Q: What does DD-RSH-CAM give for interstitial K in Al2SbAs (P-4m2) (an ordered alloy)?
A: The nearest-neighbour distance d_NN of K (neighbour: Al), charge +1 is 2.82 angstrom.